LiNbO2 (space group P63/mmc) was studied in AK13, where its theoretical energy band gap equals 1.86 eV.
Within N12-SX, Ge4SF6 (space group R3, #146) (under 3 GPa) is found to have a theoretical energy band gap of 3.87 eV.
Within GGA-PBEsol, Mg2ScZn (space group P4mm, #99) is found to have a theoretical energy band gap of 0.00 eV.
Ag2Cu3Al3 (space group R32, #155) (same cell size and shape as Ag2Zn3Al3) was studied in r²SCAN+SOC, where its theoretical energy band gap equals 0.00 eV.
LaGaAl3 (space group Fmm2, #42) was studied in HISS, where its theoretical energy band gap equals 0.00 eV.
calcium peroxide (CaO2) (space group Pa-3, #205) was studied in DD-PBE0, where its theoretical energy band gap equals 7.42 eV.
HfSnS2Te2 (space group P3m1, #156) (uniaxial [11-20] strain of +1%) was studied in HISS, where its theoretical energy band gap equals 0.00 eV.
beryllium telluride (BeTe) (space group P4_2/mnm, #136) was studied in HSE, where its theoretical energy band gap equals 2.67 eV. Experimentally, BeTe (F-43m) has a band gap of 2.8 eV (indirect).
Within HSE, Cs2GeP2 (space group Ibam, #72) ((100)-plane biaxial strain: -2.4%) is found to have a theoretical energy band gap of 1.92 eV.
CdZnS2 (space group P3m1) (+1% biaxial strain in the (0001) plane) was studied in DD-PBE0, where its theoretical energy band gap equals 2.52 eV.
Zr2CoSi2 (space group C2/m, #12) (uniaxial strain ∥ [010]: +1.6%, transverse dimensions constant) was studied in r²SCAN, where its theoretical energy band gap equals 0.00 eV.
RuSbAs (space group Pmn21) was studied in HSE12, where its theoretical energy band gap equals 1.01 eV.